Simulation summary

HSE06-D3(BJ)//r2SCAN+rVV10 run on H/Si(110) at a coverage of one H on every top-layer Si atom, etch step (*Si)(*SiH)2Si(CH3) + HF(g) → (*Si)(*SiH)SiF(CH3) + *SiH2 (HF breaking the Si-Si chain bond), 1.25 nm² cell (remark: r2SCAN+rVV10 missed its lab check on barriers) finished: activation barrier (from the adsorbed state) = 2.24 eV, transition-state energy (relative to the separated reactants) = 2.07 eV, reverse barrier = 1.70 eV
rev-vdW-DF2//r2SCAN+rVV10 run on α-cristobalite SiO2(101) with 4.9 single silanols per nm², reaction O-SiI3* + NH3 → O-SiI2(NH2)* + HI (co-reactant's ligand exchange; following O-H* + SiI4 → O-SiI3* + HI; the grafted Si is bonded to one O of the surface), 1.63 nm² cell (remark: r2SCAN+rVV10 missed its lab check on barriers) finished: activation barrier (from the adsorbed state) = 0.67 eV, transition-state energy (relative to the separated reactants) = -0.04 eV, reverse barrier (from an intermediate) = 0.59 eV, overall barrier (largest rise from any state to a later one, desorption included) = 0.68 eV